Computed values

hafnium tin oxide (HfSn3O8) (P-42m), at 6 gigapascals | GW (G0W0@PBE) | computed min. direct gap: 3.239 eV
cubic potassium hexachlorostannate | PBE0 | computed min. direct gap: 4.463 eV